First-principles data

We ran RPBE on BeGeSb2 (110) [I-42d, tetragonal] (remark: on (110), O next to Be, H to Sb) and found that its activation barrier Ea for H2O(ads) dissociation calculated with the RPBE functional is 0.57 eV, its ETS for H2O dissociation in RPBE is -0.119 eV and its RPBE dissociative adsorption energy of H2O (adjacent fragments) is -0.49 eV.